Computed values

[DFT-LDA] In₂Ti₆O (space group P4/mmm, No. 123): atomic volume = 15 Å^3/atom
[r²SCAN+D3(BJ)-ATM] ThLi₂Rb₂O₄ (space group C2/m, No. 12) (remark: doubtful): hole effective mass m_h* harmonically averaged over directions = 3.918 m₀
[HSE] Tl₂H₂I₃Br (space group Fmm2, No. 42), (001) in-plane biaxial strain of -1%: lattice constant a = 8.500 Å, unit-cell parameter b = 11.19 Å, cell length c = 11.36 Å, volumetric mass density = 5.360 g/cm^3, average nearest-neighbor distance = 2.253 Å, minimum first-shell distance around H = 1.522 Å
[GGA-PBEsol] CuNiSr₂Sb₂ (space group P6̄m2, No. 187): enthalpy of formation = -0.7 eV per atom
[HSEsol] Rh₃IrYCa (space group R3m, No. 160), strained +1.2% in shear between [0001] and [11̄00]: theoretical band-gap energy = 0.0 eV
[r²SCAN] Zr₂CN (space group Pnnm, No. 58): theoretical band-gap energy = 0.0 eV
[GGA-PBEsol] WY₆O₁₂ (space group R3̄, No. 148), (112̄0) biaxial strain, ε_∥ = +3%, ε_⊥ = 0: theoretical E_g^dir = 3.242 eV
[SevenNet-l3i5+D3(BJ) (machine-learned potential)] CdGa2SnO6 (space group P-3m1): lowest ω_opt(Γ) (< 0 if imaginary) = 53.40 1/cm
[TM] NiCuTe (space group F-43m): atomic volume = 16 Å^3/atom
[r²SCAN] HfSnSiGeO₇ (space group P1, No. 1), -3.6% axial strain in the [001] direction: lowest ω_opt(Γ) (< 0 if imaginary) = 69.17 1/cm, mean high-frequency relative permittivity = 3.991, directionally averaged long-wavelength refractive index = 1.998
[GGA-PBEsol] ZnZr₅ (space group P6̄2m, No. 189): atomic volume = 21 Å^3/atom
[PET-OMat-S (machine-learned potential)] D1a Ni₄W: enthalpy of formation = -0.1 eV per atom
[PBEsol+DMFT] CoCu₇ (space group Fm3̄m, No. 225), with the lattice vectors of Rh₇Co: theoretical band-gap energy = 0.0 eV
[DFT-LDA] CdSb2 (space group I4122), +0.75% biaxial strain in the (110) plane: near-Fermi-level density of states (DOS, window half-width ≈ 0.2 eV) = 0.133 states/eV per atom, strain energy E_s = 0.962 meV/atom, mean in-plane normal stress in the tension-positive convention = 0.615 GPa
[HISS] Hf₄CN₃ (space group P3̄m1, No. 164), with the lattice vectors of Nb₄CN₃: theoretical band-gap energy = 0.0 eV
[GGA-PBEsol] MgSe (space group P42/mnm), +1.6% biaxial strain in the (100) plane (remark: without LO-TO splitting): top zone-centre optical mode = 306 1/cm
[r²SCAN] PbMn₄Nb (space group F4̄3m, No. 216): volumetric mass density = 8.294 g/cm^3, average nearest-neighbor distance = 2.762 Å, lattice constant a = 7.467 Å, mean Pb-site bond distance (CN = 16) = 3.134 Å
[r²SCAN0] AuSr₂Sb (space group Fm3̄m, No. 225): theoretical E_g^dir = 1.781 eV
[BEEF-vdW] LaAgGa2Al (space group I-4m2): enthalpy of formation = -0.5 eV per atom
[DFT-LDA] SrPb2SiCl2 (space group C2/m) (remark: doubtful: it includes the strain energy of another functional's geometry): ΔE_mix vs. Immm Sr₃SiCl₂ and Immm Pb₃SiCl₂ = -137.4 meV/atom
[r²SCAN] AlSc₂O (space group P6₃/mmc, No. 194): atomic volume = 16 Å^3/atom
[HSE] Nb₂HfZrN₄ (space group P3m1, No. 156): near-Fermi-level density of states (DOS, window half-width ≈ 0.2 eV) = 0.152 states/eV per atom
[LDA (VWN)] Hf2ZrS4Se2 (space group P3m1): theoretical band-gap energy = 0.5 eV
[HSE] Pd₂Pt (space group P3̄m1, No. 164), (0001) in-plane biaxial strain of +3% (remark: without LO-TO splitting): top zone-centre optical mode = 194 1/cm